Ca$_2$AsCl (space group P3m1, No. 156), neutral V$_\text{Cl}$, under +1.5% of biaxial strain in the (0001) plane (on the ordered crystal's own axes), 36-atom cell | PBE+D4 (remark: doubtful) | calculated maximum gap around the Fermi energy 1.043 eV
Li$_2$CuSn (space group F$\bar{4}$3m, No. 216), Ni$_\text{Cu}$, 25% Ni | r2SCAN (remark: doubtful) | density of states within about 0.4 eV of the Fermi energy 0.335 states/eV per atom